According to PBEsol, TaMoCo2 [Cmmm] has a Voigt–Reuss–Hill shear modulus of 83.69 GPa, an E_Hill of 226.9 GPa, a Poisson's ratio (Voigt–Reuss–Hill average) of 0.355, a longitudinal wave velocity of the polycrystalline aggregate of 5.451 km/s, a polycrystalline transverse sound velocity of 2.581 km/s and an elastic-constant Debye temperature TD of 367.3 K. According to PET-OMAD-S (machine-learned potential), Ga2AlPAs2 [I-4m2] has a Voigt–Reuss–Hill shear modulus of 37.21 GPa, an E_Hill of 94.67 GPa, a stiffness matrix element C11 of 127.7 GPa, a stiffness matrix element C12 of 27.58 GPa, a stiffness matrix element C13 of 52.40 GPa and a stiffness matrix element C33 of 102.8 GPa. At the PBE level, B1 barium telluride shows a Voigt–Reuss–Hill shear modulus of 16.61 GPa, an E_Hill of 41.69 GPa, a stiffness matrix element C11 of 66.84 GPa, a stiffness matrix element C12 of 9.16 GPa and a stiffness matrix element C44 of 11.28 GPa. According to CHGNet 0.3.0 (machine-learned potential), potassium hexafluoronickelate(IV) (K2NiF6) [Fm-3m] has a Voigt–Reuss–Hill shear modulus of 10.33 GPa, an E_Hill of 26.97 GPa, a stiffness matrix element C11 of 36.69 GPa, a stiffness matrix element C12 of 16.21 GPa, a stiffness matrix element C44 of 10.40 GPa and a Poisson's ratio (Voigt–Reuss–Hill average) of 0.305. According to r2SCAN, CsI [Pm-3m] (on the lattice of TlI) has a Voigt–Reuss–Hill shear modulus of 17.78 GPa, an E_Hill of 46.11 GPa, a stiffness matrix element C11 of 52.18 GPa, a stiffness matrix element C12 of 30.63 GPa and a stiffness matrix element C44 of 24.87 GPa. Measurements on unstrained CsI (CsCl type, Pm-3m) find a shear modulus of 7.24 GPa (298 K, Hill average of measured single-crystal constants, ultrasonic pulse). Measurements on unstrained CsI (cubic, Pm-3m) find a Young's modulus of 18 GPa (293 K, polycrystal average from single-crystal data). At the SevenNet-0 (machine-learned potential) level, HfSi3C4 [P3m1] (remark: doubtful: the cell is unstable against strain in DFT) shows a Voigt–Reuss–Hill shear modulus of 84.03 GPa, an E_Hill of 221.9 GPa, a stiffness matrix element C11 of 347.3 GPa, a stiffness matrix element C12 of 136.9 GPa, a stiffness matrix element C13 of 119.9 GPa and a stiffness matrix element C33 of 408.2 GPa. According to PBEsol, wurtzite boron arsenide has a Voigt–Reuss–Hill shear modulus of 129.7 GPa, an E_Hill of 297.9 GPa, a stiffness matrix element C11 of 332.1 GPa, a stiffness matrix element C12 of 58.97 GPa and a stiffness matrix element C13 of 28.33 GPa. When BAs (cubic, F-43m) is measured, the shear modulus is 128 GPa and the Young's modulus is 388 GPa (single crystal). According to SevenNet-l3i5 (machine-learned potential), InSi2VO8 [I-4m2] has a Voigt–Reuss–Hill shear modulus of 61.08 GPa, an E_Hill of 165.8 GPa, a stiffness matrix element C11 of 322.2 GPa, a stiffness matrix element C12 of 134.6 GPa, a stiffness matrix element C13 of 121.2 GPa and a stiffness matrix element C33 of 340.9 GPa. At the EAM (force field) level, Fe5Ni [P-3m1] shows a Voigt–Reuss–Hill shear modulus of 34.43 GPa, an E_Hill of 94.15 GPa, a stiffness matrix element C11 of 213.1 GPa, a stiffness matrix element C12 of 86.91 GPa, a stiffness matrix element C13 of 56.98 GPa and a stiffness matrix element C33 of 235.6 GPa. According to SevenNet-l3i5 (machine-learned potential), Yb3SnO [Pm-3m] (on the lattice of Sr3SnO) has a Voigt–Reuss–Hill shear modulus of 16.86 GPa, an E_Hill of 35.94 GPa, a stiffness matrix element C11 of 25.38 GPa, a stiffness matrix element C12 of 8.01 GPa and a stiffness matrix element C44 of 26.23 GPa. According to PET-OMat-S (machine-learned potential), TiCrSe2 [P-3m1] has a Voigt–Reuss–Hill shear modulus of 46.17 GPa, an E_Hill of 114.0 GPa, a stiffness matrix element C11 of 114.8 GPa, a stiffness matrix element C12 of 41.98 GPa, a stiffness matrix element C13 of 50.70 GPa and a stiffness matrix element C33 of 131.0 GPa. According to r2SCAN, zinc-blende Si0.5Ge0.5 [F-43m] has a Voigt–Reuss–Hill shear modulus of 63.85 GPa, an E_Hill of 152.9 GPa, a stiffness matrix element C11 of 148.8 GPa, a stiffness matrix element C12 of 52.01 GPa and a stiffness matrix element C44 of 76.88 GPa.